* clean m-HfO$_{2}$(001), surface Hf atom (bonded to 6 O; 0.9 Å below the adsorbate-free surface's top heavy atom) beside reacted MeOH (split into CH3O (on Hf) and H (on O)), at a coverage of 0.95/nm²: HSE06 ΔSCF on r2SCAN+rVV10 geometries (remark: its lab check passed, but had no case like this; the surface is metastable, as it has a lower form; its calibration, in a metal, may not carry over; other products may be lower; less sure for a transition metal in a compound) core-level Hf 4f7/2 binding energy (from the vacuum level of the adsorbate-free surface, calibrated to one measured line) 22.22 eV
* α-cristobalite SiO$_{2}$(101) surface with 4.9 single silanol groups per nm², Hf atom (in C13H17HfO; bonded to O and 10 C, and to O of the surface) of the adsorbed product of the step O-H* + Hf(MeCp)2Me(OMe) → O-Hf(MeCp)2(OMe)* + CH4, at a coverage of 0.61/nm²: PBEsol ΔSCF on r2SCAN+rVV10 geometries (remark: its lab check passed, but had no case like this; its calibration, in a metal, may not carry over; the product may have lower forms; less sure for a transition metal in a compound) core-level Hf 4f7/2 binding energy (from the vacuum level of the adsorbate-free surface, calibrated to one measured line) 21.58 eV